Simulation summary

rhombohedral BaMg2Ag2Ga2 (space group No. 166)
functional: r2SCAN
unscreened plasma energy of free electrons: 4.69 eV
least unscreened plasma energy over polarisations: 2.92 eV
lowest plasmon: 10.48 eV
plasmonic quality −ε1/ε2 at 633 nm: 0.42
sunlight absorbed by an opaque piece: 38 %
daylight through a 10 nm film: 43 %

tetragonal MoRh2Zn (space group No. 123)
functional: r2SCAN
unscreened plasma energy of free electrons: 6.53 eV
least unscreened plasma energy over polarisations: 6.35 eV
lowest plasmon: 12.33 eV
sunlight absorbed by an opaque piece: 34 %
daylight through a 10 nm film: 12 %
width of hyperbolic range: 0.00 eV

tetragonal YPtAuGa2 (space group No. 129)
functional: r2SCAN
unscreened plasma energy of free electrons: 5.15 eV
least unscreened plasma energy over polarisations: 3.26 eV
lowest plasmon: 14.00 eV
plasmonic quality −ε1/ε2 at 633 nm: 0.77
sunlight absorbed by an opaque piece: 35 %
daylight through a 10 nm film: 37 %

orthorhombic Pr2Co2SiC (space group No. 71)
functional: r2SCAN
unscreened plasma energy of free electrons: 1.84 eV
lowest plasmon: 14.57 eV
sunlight absorbed by an opaque piece: 48 %
daylight through a 10 nm film: 30 %
mean interband ε2 from 800 to 2500 nm: 35

Pd12Sn3Si (space group P4/mmm)
functional: r2SCAN
unscreened plasma energy of free electrons: 1.84 eV
least unscreened plasma energy over polarisations: 1.79 eV
plasmonic quality −ε1/ε2 at 633 nm: 0.27
sunlight absorbed by an opaque piece: 35 %
daylight through a 10 nm film: 15 %
width of hyperbolic range: 0.00 eV

tetragonal Ba2NiZn4 (space group No. 139)
functional: r2SCAN
unscreened plasma energy of free electrons: 2.54 eV
least unscreened plasma energy over polarisations: 2.34 eV
lowest plasmon: 9.40 eV
sunlight absorbed by an opaque piece: 53 %
daylight through a 10 nm film: 34 %
width of hyperbolic range: 0.00 eV

monoclinic HfNbS4 (space group No. 10)
functional: r2SCAN+rVV10
unscreened plasma energy of free electrons: 3.28 eV
least unscreened plasma energy over polarisations: 1.34 eV
lowest plasmon: 1.20 eV
width of clear window above plasmon: 0.02 eV
sunlight absorbed by an opaque piece: 66 %
daylight through a 10 nm film: 44 %

Ba4AuZn (space group P4/mmm)
functional: r2SCAN+rVV10
unscreened plasma energy of free electrons: 2.89 eV
least unscreened plasma energy over polarisations: 1.97 eV
lowest plasmon: 7.98 eV
plasmonic quality −ε1/ε2 at 633 nm: 0.57
sunlight absorbed by an opaque piece: 45 %
daylight through a 10 nm film: 47 %